1. 4H-CSi, pair made of an interstitial N atom and a S-on-C substitution, 4H polytype, charge 0, spin 1/2, on the hexagonal site of C, about C1 symmetry, nucleus: C with 4 Si at 1.84 to 1.90 Å, 1.88 Å from the atom with the most spin: r²SCAN on HSE06 geometries (remark: this charge is never the stable one; in a test radical the isotropic part was over 25% off the all-electron value) isotropic HFCC for ¹³C 64.3 MHz, dipolar ¹³C hyperfine coupling constant T (A∥ = a_iso + 2T) 2.97 MHz
2. C (space group Fd-3m), substitutional Ga impurity, charge +1, spin 1, about C3v symmetry, nucleus: C with 4 C at 1.52 to 1.55 Å, 2.34 Å from the atom with the most spin, mean of 3 alike: PBEsol on HSE06 geometries (remark: probably depends on the cell's size) isotropic HFCC for ¹³C 3.83 MHz, dipolar ¹³C hyperfine coupling constant T (A∥ = a_iso + 2T) 1.75 MHz, integrated spin magnetization in the atom's Voronoi volume 0.026 electrons